Computed values

[MACE-MPA-0 (machine-learned potential)] monoclinic LuAlO3 (space group C2/m, monoclinic): enthalpy of formation = -3.38 eV atom⁻¹
[SevenNet-l3i5 (machine-learned potential)] cubic ZrIr4Ag (space group F-43m, cubic): enthalpy of formation = -0.26 eV atom⁻¹
[LDA] rhombohedral Co3Au3Sn2 (space group R-3m, rhombohedral) (remark: doubtful: it includes the strain energy of another functional's geometry): enthalpy of formation = 0.13 eV atom⁻¹
[PBE] rhombohedral PbZn3S4 (space group R3m, rhombohedral): enthalpy of formation = -0.64 eV atom⁻¹